Relaxed structures from a DFT study of interstitial H at the Frank partial of vacancy type in Si (Fd-3m)

They can include metastable forms and reference structures, such as a clean host or a free molecule. Learned potentials proposed many of the starting structures, and made any amorphous part.

The defect in the dipole's cell (HSi616, charge -1), relaxed in r2SCAN:
617
Lattice="21.269 -20.057 -2.2998 19.0102 20.057 1.6686 0 0 15.3992" pbc="T T T"
Si 31.865 -7.062 -0.56
Si 34.04 -6.064 -0.584
Si 34.063 -3.676 -0.606
Si 29.573 -3.213 -0.596
Si 36.285 -2.787 -0.623
Si 22.997 -13.389 -0.361
Si 23.031 -11.038 -0.365
Si 29.718 -10.61 -0.448
Si 25.259 -10.174 -0.396
Si 25.293 -7.818 -0.395
Si 20.744 -7.296 -0.358
Si 27.481 -6.826 -0.436
Si 20.738 -4.989 -0.353
Si 27.503 -4.458 -0.417
Si 22.941 -4.215 -0.364
Si 18.6 -1.133 -0.367
Si 18.438 -17.272 -0.338
Si 20.71 -16.523 -0.346
Si 20.742 -14.173 -0.34
Si 16.186 -13.314 -0.3
Si 16.202 -10.951 -0.292
Si 18.485 -10.336 -0.328
Si 18.503 -8.017 -0.336
Si 14.021 -6.871 -0.291
Si 14.039 -4.538 -0.328
Si 16.346 -4.164 -0.344
Si 22.77 -1.934 -0.293
Si 11.758 -9.699 -0.188
Si 11.731 -7.315 -0.16
Si 24.88 -1.112 -0.224
Si 7.356 -6.046 -0.08
Si 24.864 1.157 -0.127
Si 7.39 -3.632 -0.041
Si 9.66 -2.883 -0.047
Si 2.817 -0.384 0.042
Si 27.147 1.389 0.023
Si 7.308 0.437 0.13
Si 9.545 -0.348 0.243
Si 30.742 0.35 1.045
Si 32.974 -0.431 1.187
Si 30.747 -3.917 1.325
Si 32.916 -2.873 1.301
Si 13.181 -1.362 1.276
Si 39.702 -0.379 1.302
Si 37.457 0.4 1.276
Si 30.732 -6.336 1.371
Si 15.459 -1.134 1.433
Si 30.616 2.922 1.366
Si 32.887 3.664 1.368
Si 32.92 6.086 1.41
Si 26.37 -13.265 1.537
Si 26.403 -10.89 1.524
Si 28.582 -9.892 1.484
Si 28.625 -7.506 1.478
Si 24.133 -7.144 1.537
Si 26.319 -3.868 1.529
Si 15.433 1.131 1.528
Si 28.537 7.415 1.526
Si 28.511 9.785 1.542
Si 21.859 -17.288 1.576
Si 24.117 -16.492 1.569
Si 17.318 -14.12 1.616
Si 24.142 -14.131 1.561
Si 19.596 -13.421 1.59
Si 19.626 -11.082 1.592
Si 21.882 -10.317 1.564
Si 15.109 -10.089 1.641
Si 21.904 -7.984 1.563
Si 15.109 -7.745 1.627
Si 17.4 -7.238 1.592
Si 17.423 -4.94 1.581
Si 24.13 -4.815 1.554
Si 19.642 -4.225 1.575
Si 12.966 -3.649 1.595
Si 19.616 -1.919 1.566
Si 21.76 -1.15 1.627
Si 17.542 1.951 1.603
Si 26.26 6.914 1.622
Si 24.077 10.983 1.62
Si 24.092 13.344 1.627
Si 12.835 -10.64 1.715
Si 26.083 -1.576 1.707
Si 21.711 1.152 1.678
Si 17.354 4.23 1.679
Si 23.943 4.19 1.667
Si 12.766 4.424 1.738
Si 26.244 4.577 1.656
Si 19.555 5.006 1.671
Si 19.543 7.313 1.677
Si 14.984 7.809 1.713
Si 21.782 8.04 1.658
Si 15.018 10.168 1.714
Si 21.796 10.359 1.651
Si 17.246 11.044 1.685
Si 17.278 13.397 1.681
Si 19.533 14.187 1.662
Si 19.563 16.537 1.668
Si 21.835 17.29 1.661
Si 8.409 -6.98 1.834
Si 10.657 -6.361 1.79
Si 10.662 -3.945 1.837
Si 23.856 1.916 1.777
Si 12.794 6.801 1.752
Si 10.561 10.594 1.765
Si 3.975 -3.552 1.911
Si 6.244 -2.8 1.899
Si 3.99 2.795 1.944
Si 10.688 3.144 1.931
Si 6.225 3.653 1.935
Si 6.239 6.044 1.909
Si 8.414 7.046 1.876
Si 6.192 -0.389 2.029
Si 27.694 0.136 2.014
Si 3.954 0.405 1.98
Si 10.563 0.68 2.225
Si 29.731 -0.671 2.927
Si 12.606 -0.114 3.143
Si 34.085 0.407 3.138
Si 34.052 -3.65 3.233
Si 29.598 -3.144 3.23
Si 36.284 -2.784 3.225
Si 36.321 -0.391 3.189
Si 31.87 -7.062 3.293
Si 34.04 -6.046 3.259
Si 34.029 2.823 3.274
Si 36.298 3.573 3.263
Si 29.62 3.98 3.343
Si 29.719 -10.608 3.402
Si 27.489 -6.804 3.413
Si 27.521 -4.425 3.427
Si 16.457 -1.897 3.378
Si 14.225 1.587 3.449
Si 29.62 6.405 3.395
Si 31.865 7.028 3.353
Si 18.437 -17.274 3.513
Si 20.71 -16.522 3.504
Si 20.742 -14.172 3.51
Si 22.998 -13.387 3.489
Si 16.183 -13.318 3.55
Si 23.033 -11.035 3.484
Si 18.482 -10.339 3.521
Si 25.262 -10.167 3.454
Si 18.501 -8.02 3.514
Si 25.299 -7.807 3.454
Si 20.742 -7.299 3.492
Si 20.733 -4.992 3.497
Si 14.037 -4.543 3.521
Si 16.343 -4.167 3.505
Si 22.935 -4.219 3.488
Si 18.6 -1.135 3.481
Si 18.55 1.165 3.532
Si 25.169 10.122 3.538
Si 27.437 10.696 3.479
Si 16.199 -10.955 3.557
Si 14.019 -6.877 3.557
Si 22.762 -1.938 3.557
Si 24.871 -1.118 3.627
Si 20.694 1.935 3.594
Si 27.318 3.676 3.579
Si 13.968 3.871 3.638
Si 20.649 4.242 3.593
Si 16.158 4.821 3.614
Si 22.866 4.962 3.591
Si 16.152 7.149 3.63
Si 22.883 7.261 3.581
Si 25.171 7.776 3.551
Si 18.379 7.996 3.606
Si 18.398 10.329 3.606
Si 13.879 10.884 3.647
Si 20.651 11.099 3.581
Si 13.913 13.256 3.637
Si 20.68 13.438 3.582
Si 16.134 14.138 3.609
Si 22.956 14.142 3.559
Si 16.159 16.502 3.601
Si 18.415 17.301 3.596
Si 11.758 -9.71 3.658
Si 11.729 -7.322 3.688
Si 24.842 1.149 3.727
Si 11.658 7.494 3.69
Si 11.7 9.881 3.684
Si 7.353 -6.038 3.769
Si 7.389 -3.626 3.809
Si 9.66 -2.882 3.804
Si 9.541 3.889 3.85
Si 9.556 6.316 3.8
Si 2.817 -0.383 3.893
Si 0.57 0.393 3.868
Si 27.12 1.383 3.885
Si 7.362 2.87 3.863
Si 7.309 0.437 3.98
Si 9.545 -0.349 4.093
Si 30.74 0.362 4.917
Si 32.974 -0.426 5.038
Si 13.182 -1.363 5.125
Si 37.456 0.399 5.128
Si 30.727 -6.322 5.214
Si 30.743 -3.89 5.163
Si 32.919 -2.863 5.155
Si 39.702 -0.379 5.153
Si 30.617 2.909 5.228
Si 32.885 3.658 5.218
Si 28.581 -9.888 5.332
Si 28.625 -7.5 5.325
Si 15.46 -1.135 5.282
Si 32.919 6.078 5.26
Si 28.551 7.358 5.346
Si 21.858 -17.287 5.427
Si 24.116 -16.492 5.419
Si 24.142 -14.13 5.41
Si 19.596 -13.421 5.439
Si 26.37 -13.264 5.386
Si 19.626 -11.082 5.441
Si 26.403 -10.888 5.373
Si 21.882 -10.317 5.414
Si 21.904 -7.984 5.412
Si 17.398 -7.24 5.441
Si 24.133 -7.143 5.386
Si 17.42 -4.942 5.431
Si 24.132 -4.815 5.401
Si 19.639 -4.226 5.425
Si 26.323 -3.867 5.376
Si 12.967 -3.649 5.444
Si 19.611 -1.92 5.416
Si 15.434 1.131 5.379
Si 28.519 9.748 5.375
Si 17.318 -14.12 5.466
Si 15.108 -10.091 5.49
Si 15.108 -7.746 5.477
Si 21.754 -1.151 5.477
Si 21.703 1.15 5.531
Si 17.544 1.95 5.454
Si 17.354 4.228 5.529
Si 23.947 4.185 5.514
Si 26.251 4.568 5.504
Si 19.554 5.006 5.521
Si 26.263 6.904 5.468
Si 19.542 7.313 5.527
Si 21.78 8.04 5.508
Si 21.795 10.359 5.501
Si 17.246 11.043 5.535
Si 24.076 10.982 5.469
Si 24.092 13.344 5.476
Si 17.279 13.396 5.531
Si 19.533 14.187 5.512
Si 19.564 16.537 5.518
Si 21.835 17.291 5.511
Si 12.834 -10.641 5.565
Si 10.657 -6.363 5.637
Si 26.073 -1.579 5.56
Si 23.846 1.913 5.633
Si 12.767 4.421 5.587
Si 12.795 6.798 5.6
Si 14.985 7.806 5.564
Si 15.02 10.165 5.565
Si 10.564 10.594 5.617
Si 8.41 -6.983 5.672
Si 10.662 -3.946 5.686
Si 8.415 7.047 5.726
Si 3.975 -3.552 5.761
Si 6.244 -2.799 5.751
Si 3.955 0.405 5.829
Si 3.991 2.796 5.794
Si 10.688 3.143 5.781
Si 6.225 3.654 5.785
Si 6.24 6.045 5.759
Si 6.192 -0.389 5.88
Si 27.689 0.125 5.865
Si 10.564 0.679 6.075
Si 29.727 -0.678 6.783
Si 36.319 -0.391 7.041
Si 12.607 -0.115 6.993
Si 34.082 0.406 6.992
Si 31.872 -7.069 7.13
Si 34.04 -6.047 7.108
Si 34.054 -3.651 7.083
Si 29.6 -3.152 7.084
Si 36.285 -2.785 7.075
Si 34.028 2.822 7.126
Si 36.298 3.572 7.114
Si 29.719 -10.61 7.249
Si 16.457 -1.896 7.228
Si 29.62 3.974 7.203
Si 29.62 6.4 7.247
Si 31.864 7.026 7.202
Si 22.999 -13.386 7.338
Si 23.033 -11.034 7.333
Si 25.263 -10.167 7.303
Si 25.3 -7.807 7.303
Si 20.741 -7.299 7.341
Si 27.49 -6.805 7.263
Si 20.733 -4.992 7.346
Si 27.52 -4.426 7.277
Si 22.935 -4.22 7.335
Si 18.601 -1.134 7.332
Si 14.224 1.587 7.298
Si 27.439 10.691 7.308
Si 18.435 -17.272 7.365
Si 20.709 -16.522 7.355
Si 20.742 -14.172 7.359
Si 16.183 -13.317 7.4
Si 16.2 -10.954 7.407
Si 18.483 -10.339 7.371
Si 18.5 -8.02 7.363
Si 14.02 -6.873 7.406
Si 14.038 -4.54 7.37
Si 16.344 -4.165 7.355
Si 22.755 -1.94 7.407
Si 18.549 1.166 7.385
Si 20.693 1.936 7.449
Si 27.318 3.669 7.432
Si 20.651 4.242 7.442
Si 22.869 4.961 7.438
Si 22.885 7.26 7.428
Si 25.173 7.774 7.397
Si 25.17 10.12 7.384
Si 20.651 11.099 7.431
Si 20.68 13.438 7.432
Si 22.956 14.142 7.409
Si 18.414 17.301 7.445
Si 11.757 -9.703 7.505
Si 11.73 -7.317 7.537
Si 24.863 -1.12 7.479
Si 13.967 3.871 7.488
Si 16.158 4.82 7.464
Si 16.153 7.146 7.48
Si 11.661 7.489 7.538
Si 18.379 7.995 7.456
Si 11.705 9.874 7.531
Si 18.398 10.328 7.455
Si 13.878 10.887 7.493
Si 13.911 13.265 7.481
Si 16.135 14.139 7.458
Si 16.158 16.503 7.45
Si 7.356 -6.047 7.617
Si 24.841 1.146 7.579
Si 9.557 6.314 7.649
Si 7.39 -3.632 7.657
Si 9.66 -2.884 7.652
Si 2.818 -0.383 7.742
Si 0.572 0.393 7.717
Si 27.12 1.374 7.735
Si 7.362 2.869 7.712
Si 9.542 3.888 7.699
Si 7.309 0.437 7.83
Si 9.545 -0.349 7.942
Si 30.731 0.342 8.775
Si 32.97 -0.434 8.889
Si 30.756 -3.936 8.996
Si 32.917 -2.877 9.009
Si 13.181 -1.363 8.975
Si 39.705 -0.379 9.002
Si 37.46 0.4 8.976
Si 30.737 -6.349 9.054
Si 15.46 -1.134 9.133
Si 30.614 2.91 9.095
Si 32.883 3.658 9.07
Si 32.918 6.081 9.111
Si 26.369 -13.266 9.235
Si 26.402 -10.892 9.222
Si 28.581 -9.895 9.18
Si 28.625 -7.51 9.173
Si 24.132 -7.145 9.235
Si 24.128 -4.817 9.25
Si 26.318 -3.873 9.225
Si 15.432 1.131 9.229
Si 28.542 7.399 9.175
Si 28.512 9.775 9.213
Si 21.859 -17.288 9.276
Si 24.117 -16.493 9.268
Si 17.318 -14.116 9.317
Si 24.141 -14.132 9.26
Si 19.596 -13.421 9.289
Si 19.627 -11.081 9.29
Si 21.882 -10.318 9.263
Si 15.114 -10.08 9.339
Si 21.904 -7.985 9.261
Si 15.112 -7.738 9.325
Si 17.403 -7.235 9.291
Si 17.424 -4.937 9.28
Si 19.644 -4.223 9.275
Si 12.967 -3.65 9.294
Si 19.614 -1.917 9.268
Si 21.757 -1.149 9.331
Si 17.541 1.95 9.305
Si 26.264 6.908 9.316
Si 24.078 10.982 9.317
Si 24.093 13.344 9.325
Si 12.839 -10.627 9.412
Si 26.065 -1.585 9.41
Si 21.71 1.152 9.383
Si 17.355 4.229 9.379
Si 23.947 4.187 9.363
Si 12.767 4.422 9.438
Si 26.251 4.57 9.353
Si 19.555 5.006 9.37
Si 19.543 7.313 9.376
Si 14.985 7.807 9.412
Si 21.783 8.04 9.357
Si 15.02 10.166 9.411
Si 21.797 10.359 9.35
Si 17.246 11.044 9.385
Si 17.279 13.396 9.38
Si 19.534 14.187 9.362
Si 19.564 16.537 9.367
Si 21.835 17.291 9.36
Si 8.411 -6.986 9.527
Si 10.658 -6.362 9.488
Si 10.662 -3.945 9.536
Si 23.854 1.915 9.488
Si 12.796 6.799 9.452
Si 10.565 10.589 9.458
Si 3.976 -3.553 9.61
Si 6.245 -2.802 9.599
Si 3.991 2.796 9.643
Si 10.689 3.143 9.631
Si 6.225 3.653 9.634
Si 6.239 6.045 9.608
Si 8.415 7.046 9.574
Si 6.193 -0.391 9.729
Si 27.684 0.113 9.719
Si 3.955 0.404 9.679
Si 10.563 0.679 9.925
Si 29.697 -0.823 10.565
Si 12.606 -0.116 10.843
Si 34.086 0.403 10.836
Si 34.063 -3.675 10.925
Si 29.578 -3.238 10.902
Si 36.286 -2.786 10.924
Si 36.324 -0.391 10.886
Si 31.867 -7.064 10.989
Si 34.041 -6.062 10.952
Si 34.018 2.827 10.983
Si 36.292 3.573 10.968
Si 29.597 4.092 11.012
Si 31.87 7.045 11.048
Si 29.718 -10.61 11.1
Si 27.478 -6.834 11.111
Si 27.502 -4.469 11.121
Si 16.457 -1.896 11.079
Si 14.223 1.587 11.149
Si 29.61 6.473 11.071
Si 18.437 -17.275 11.212
Si 20.71 -16.524 11.203
Si 20.74 -14.174 11.209
Si 22.996 -13.39 11.188
Si 16.204 -13.283 11.25
Si 23.029 -11.04 11.183
Si 18.494 -10.324 11.221
Si 25.257 -10.177 11.153
Si 18.509 -8.008 11.213
Si 25.291 -7.822 11.152
Si 20.749 -7.291 11.191
Si 20.74 -4.985 11.196
Si 14.038 -4.54 11.221
Si 16.345 -4.165 11.205
Si 22.942 -4.213 11.187
Si 18.6 -1.134 11.183
Si 18.549 1.166 11.234
Si 25.174 7.778 11.246
Si 25.17 10.122 11.234
Si 27.44 10.688 11.164
Si 16.213 -10.928 11.257
Si 14.021 -6.872 11.257
Si 22.764 -1.933 11.26
Si 24.873 -1.112 11.336
Si 20.692 1.936 11.297
Si 27.319 3.686 11.286
Si 13.967 3.871 11.338
Si 20.651 4.243 11.292
Si 16.158 4.822 11.314
Si 22.868 4.963 11.287
Si 16.152 7.149 11.33
Si 22.885 7.262 11.279
Si 18.379 7.996 11.306
Si 18.398 10.329 11.305
Si 13.879 10.884 11.34
Si 20.652 11.099 11.28
Si 13.913 13.257 11.326
Si 20.68 13.438 11.282
Si 16.135 14.138 11.308
Si 22.957 14.141 11.258
Si 16.159 16.502 11.3
Si 18.415 17.301 11.294
Si 11.76 -9.702 11.357
Si 11.73 -7.317 11.388
Si 24.87 1.156 11.43
Si 11.658 7.494 11.388
Si 11.7 9.881 11.382
Si 7.356 -6.046 11.468
Si 7.39 -3.631 11.508
Si 9.66 -2.883 11.504
Si 9.541 3.889 11.549
Si 9.556 6.316 11.498
Si 2.817 -0.384 11.592
Si 0.571 0.392 11.567
Si 27.157 1.385 11.587
Si 7.362 2.87 11.562
Si 7.309 0.436 11.68
Si 9.545 -0.349 11.792
Si 30.756 -0.076 12.559
Si 33.041 -0.513 12.731
Si 13.181 -1.363 12.826
Si 37.456 0.397 12.827
H 30.493 1.662 12.838
Si 30.722 -6.33 12.915
Si 30.737 -3.904 12.864
Si 32.947 -2.919 12.856
Si 39.703 -0.379 12.852
Si 32.923 3.734 12.928
Si 28.58 -9.895 13.032
Si 28.623 -7.511 13.025
Si 15.459 -1.134 12.983
Si 30.599 3.342 12.987
Si 32.944 6.132 12.962
Si 28.546 7.388 13.048
Si 21.859 -17.288 13.125
Si 24.116 -16.494 13.118
Si 24.141 -14.132 13.11
Si 19.598 -13.419 13.139
Si 26.368 -13.267 13.085
Si 19.628 -11.079 13.141
Si 26.401 -10.893 13.073
Si 21.883 -10.317 13.114
Si 21.906 -7.983 13.112
Si 17.405 -7.233 13.141
Si 24.135 -7.144 13.086
Si 17.425 -4.936 13.131
Si 24.135 -4.814 13.101
Si 19.645 -4.222 13.125
Si 26.328 -3.872 13.075
Si 12.967 -3.649 13.145
Si 19.615 -1.916 13.117
Si 15.432 1.131 13.079
Si 28.516 9.767 13.074
Si 17.32 -14.115 13.165
Si 15.116 -10.076 13.192
Si 15.114 -7.735 13.178
Si 21.758 -1.148 13.181
Si 21.713 1.153 13.229
Si 17.541 1.951 13.154
Si 17.354 4.23 13.229
Si 23.945 4.19 13.214
Si 26.246 4.582 13.202
Si 19.555 5.007 13.22
Si 26.262 6.917 13.168
Si 19.543 7.314 13.226
Si 21.782 8.04 13.207
Si 21.797 10.359 13.2
Si 17.246 11.044 13.234
Si 24.078 10.982 13.168
Si 24.093 13.344 13.175
Si 17.278 13.396 13.231
Si 19.533 14.187 13.211
Si 19.563 16.537 13.217
Si 21.835 17.29 13.21
Si 12.842 -10.621 13.267
Si 10.658 -6.362 13.338
Si 26.091 -1.579 13.257
Si 23.858 1.918 13.329
Si 12.766 4.423 13.287
Si 12.794 6.801 13.301
Si 14.984 7.809 13.262
Si 15.018 10.168 13.262
Si 10.562 10.593 13.314
Si 8.411 -6.986 13.377
Si 10.662 -3.946 13.386
Si 6.245 -2.802 13.45
Si 8.414 7.046 13.425
Si 3.975 -3.553 13.46
Si 3.956 0.404 13.529
Si 3.991 2.795 13.493
Si 10.688 3.144 13.481
Si 6.225 3.653 13.483
Si 6.239 6.044 13.458
Si 6.193 -0.391 13.579
Si 27.72 0.118 13.562
Si 10.563 0.679 13.775
Si 29.71 -0.785 14.501
Si 36.318 -0.391 14.74
Si 12.605 -0.115 14.693
Si 34.08 0.404 14.686
Si 34.028 2.828 14.823
Si 36.299 3.575 14.812
Si 16.457 -1.895 14.928
Si 31.871 7.053 14.908
Si 14.223 1.588 14.999
Si 29.592 4.129 14.973
Si 29.607 6.502 14.989
Si 27.44 10.688 15.019
Si 18.551 1.167 15.082
Si 20.695 1.937 15.144
Si 27.31 3.693 15.131
Si 20.65 4.243 15.142
Si 22.867 4.964 15.139
Si 22.884 7.263 15.129
Si 25.172 7.779 15.099
Si 25.169 10.124 15.086
Si 20.652 11.099 15.131
Si 20.68 13.438 15.132
Si 22.957 14.141 15.109
Si 18.414 17.301 15.144
Si 13.967 3.872 15.188
Si 16.157 4.822 15.163
Si 16.152 7.149 15.18
Si 11.658 7.494 15.239
Si 18.379 7.996 15.156
Si 11.7 9.88 15.233
Si 18.398 10.329 15.155
Si 13.877 10.886 15.193
Si 13.909 13.261 15.181
Si 16.133 14.139 15.158
Si 16.158 16.502 15.15
Si 9.556 6.316 15.349
Si 0.571 0.392 15.417
Si 7.361 2.87 15.412
Si 9.541 3.889 15.399
